{"formula": "trigonal CdZn₅S₄Se₂", "sg": "P3m1", "xc": "HSE06", "remark": "doubtful: it includes the strain energy of another functional's geometry", "formation energy [eV/atom]": -0.86}
{"formula": "tetragonal BaYTe₂F", "sg": "P4/mmm", "xc": "LDA", "formation energy [eV/atom]": -2.32}
{"formula": "Ti3AlN", "sg": "P4/mbm", "xc": "r2SCAN", "formation energy [eV/atom]": -1.06}
{"formula": "rhombohedral scandium sesquiselenide", "sg": "R3̄c", "xc": "PET-OMAD-S (machine-learned potential)", "formation energy [eV/atom]": -1.68}
{"formula": "AgCu2Sn2", "sg": "P-6m2", "xc": "AM05", "formation energy [eV/atom]": 0.19}
{"formula": "CaAg3Al2", "sg": "Cmmm", "xc": "PET-OMAD-S (machine-learned potential)", "formation energy [eV/atom]": -0.29}
{"formula": "trigonal SrLaZn₂Ga₂ intermetallic", "sg": "P3̄m1", "xc": "LDA", "formation energy [eV/atom]": -0.48}
{"formula": "rhombohedral TaMo₄ intermetallic", "sg": "R3̄m", "xc": "r2SCAN", "formation energy [eV/atom]": -0.10}
{"formula": "rhombohedral Sc₂GeC", "sg": "R3m", "xc": "r2SCAN-L", "formation energy [eV/atom]": -0.71}
{"formula": "rhombohedral CaIn₂SnO₆ (calcium indium tin oxide)", "sg": "R3", "xc": "r2SCAN+D3(BJ)", "remark": "doubtful: it includes the strain energy of another functional's geometry", "formation energy [eV/atom]": -2.19}
{"formula": "tetragonal VPd₂Au intermetallic", "sg": "P4/mmm", "xc": "PET-OMAD-S (machine-learned potential)", "formation energy [eV/atom]": -0.22}
{"formula": "orthorhombic MgZr₃Pt₂AgAl₂", "sg": "Amm2", "xc": "r2SCAN", "formation energy [eV/atom]": -0.74}